Simulation summary

formula	system	method	remark	change in the barrier to electrons at the gate electrode (positive when the effective work function goes up) [eV]
O on N's site in a stack of monoclinic HfO2(010) between TiN(001) electrodes with 7.5 more O per nm²	outermost electrode layer at interface 1, site coordinated by 5 Ti, 9.4×10¹³ cm⁻²	hybrid DFT (HSE06)	one site in one model; only its sign was checked against measurements	-0.01